Simulation summary

We ran DFT (PBEsol) on Hf4NiGe in I422 (remark: without LO-TO splitting) and found that its highest optical phonon frequency at Γ is 238 cm^-1.

We ran DFT (PBEsol) on MoPd2Ge3 in Pmc21 (remark: without LO-TO splitting) and found that its highest optical phonon frequency at Γ is 283 cm^-1.

When TiMn2Ga3 in Cmmm is calculated with MACE-MPA-0 (machine-learned potential) (remark: without LO-TO splitting), the highest optical phonon frequency at Γ is 262 cm^-1.

We ran MACE-MPA-0 (machine-learned potential) on Cs5CuBi2 in R-3m (remark: without LO-TO splitting) and found that its highest optical phonon frequency at Γ is 179 cm^-1.

We ran DFT (PBEsol) on ordered Rb0.5Na2.5As in Immm (remark: without LO-TO splitting) and found that its highest optical phonon frequency at Γ is 238 cm^-1.

When ordered HfAs0.5P0.5 in R3m is calculated with PET-OMAD-S (machine-learned potential) (remark: without LO-TO splitting), the highest optical phonon frequency at Γ is 377 cm^-1.

We ran DFT (PBEsol) on Ti2IrSi2 in P4/mbm (remark: without LO-TO splitting) and found that its highest optical phonon frequency at Γ is 484 cm^-1.

When Pt3Pd2 in I4/mmm is calculated with PET-OMat-S (machine-learned potential) (remark: without LO-TO splitting), the highest optical phonon frequency at Γ is 193 cm^-1.

When Mg3LaY2Ir3 in Amm2 is calculated with DFT (PBEsol) (remark: without LO-TO splitting), the highest optical phonon frequency at Γ is 314 cm^-1.

When MoNiB2 in P21/m is calculated with MACE-MPA-0 (machine-learned potential) (remark: without LO-TO splitting), the highest optical phonon frequency at Γ is 844 cm^-1.

We ran PET-MAD-S 1.6 (machine-learned potential) on La2Pt2In in P4/mbm (remark: without LO-TO splitting) and found that its highest optical phonon frequency at Γ is 153 cm^-1.

We ran PET-OMat-S (machine-learned potential) on BaCuGa3 in I4mm (remark: without LO-TO splitting) and found that its highest optical phonon frequency at Γ is 163 cm^-1.

When Sr6RhSb2 in P-62m is calculated with DFT (PBEsol) (remark: without LO-TO splitting), the highest optical phonon frequency at Γ is 153 cm^-1.

We ran DFT (PBEsol) on Ti3Zn2Ga in P4/mmm (remark: without LO-TO splitting) and found that its highest optical phonon frequency at Γ is 264 cm^-1.

We ran MACE-MPA-0 (machine-learned potential) on Ni4AgAl5 in P4/mmm (remark: without LO-TO splitting) and found that its highest optical phonon frequency at Γ is 332 cm^-1.

We ran DFT (PBEsol) on TiVN in P3m1 (remark: without LO-TO splitting) and found that its highest optical phonon frequency at Γ is 612 cm^-1.